DFT results

- TmMn2O5 (space group Pbam): r2SCAN enthalpy of formation -2.76 eV/atom
- NiZn2SeO6 (space group C2/c), (100) surface plane: r2SCAN+U ionisation energy 6.62 eV
- Na2MnCl4 (space group Pbam): HSE06 computed smallest valence-to-conduction band separation at the same k-point 5.38 eV
- V4Al2O9 (space group P-3c1): r2SCAN average volume per atom 9.5 A^3/atom
- 3R-ScCuO2: r2SCAN phonon thermal conductivity κ_ph in the direction where it is highest, from the Boltzmann equation with r2SCAN at 300 K 29.78 W/mK
- Ga3Co2Sr (space group Cmcm), (010) surface plane: r2SCAN specific surface energy 1.31 J/m^2
- rhombohedral Sb2Te3 (space group R-3m), (0001) surface plane: r2SCAN+D4 ionisation energy 5.12 eV
- Ta3Sb (space group Pm-3n): linear response in r2SCAN EPC constant λ calculated with r2SCAN 0.37
- VTi2O4 (space group Fdd2): r2SCAN+U enthalpy of formation -2.83 eV/atom
- α-AlPO4: r2SCAN maximum zone-center phonon frequency without the nonanalytic correction 1232 cm-1, fraction of the full-spectrum IR intensity in the strongest line between 770 and 1250 cm⁻¹ 35 %, band strength A of the most intense infrared absorption within 770–1250 cm⁻¹ 1565 km/mol per formula unit, ΣI_IR/V (770–1250 cm⁻¹) 40.01 km/mol per Å³, frequency of the strongest IR mode between 770 and 1250 cm⁻¹ 1101 cm-1
- Sc2CeS4 (space group Cmcm): r2SCAN (remark: the magnetic order is undecided) highest magnetic moment on any atom 1.07 Bohr magnetons, net magnetization 0.10 T, magnitude of the spin polarization at the Fermi level 54 %
- ZnBeSe2 (space group I-42d): r2SCAN enthalpy of formation -0.88 eV/atom
- IrAg2O4 (space group C2/m): r2SCAN incompressibility 116 GPa
- Bi2SeS2 (space group R-3m): a photodiode's simulation (drift-diffusion, with HSE06's gap and carriers and r2SCAN+rVV10's spectrum) bandwidth (BW) as a photodiode 6.84 GHz, bandwidth-efficiency product (BEP) 6.83 GHz, saturation photocurrent density 1884.2 A/cm², quantum efficiency at a wavelength of 850 nm 100 %
- Al2GeS (space group I-42d): HSE06, on the structure from r2SCANh ion-clamped dielectric constant from the HSE06 hybrid functional 8.67
- Rb2SiAs2 (space group Ibam): phonons at Γ and the response to a field (r2SCAN+rVV10) total (electronic + ionic) dielectric constant passed to AMSET 8.9, effective POP energy 17 meV